Simulation summary

## NiAg2Al4 (space group I4mm), (100) surface, 5.7 Å film
hybrid DFT (HSE06) results
remark: doubtful: it includes the strain energy of another functional's geometry
surface energy: 0.92 J/m²